{"compound": "amorphous HfO2 with 6.7 F per nm²", "system": "surface O atom (bonded to Hf, and to Mo of the adsorbate; 2.5 Å below the adsorbate-free surface's top heavy atom) beside intact adsorbed MoF6, coverage 0.84 per nm²", "method": "r2SCAN+rVV10", "remark": "one small patch, and a learned potential made the glass; the surface is metastable, as it has a lower form; a bond of the surface opens", "internuclear distance of the oxygen-hafnium bond [Å]": 2.31, "oxygen–molybdenum bond distance to the adsorbate [Å]": 1.77}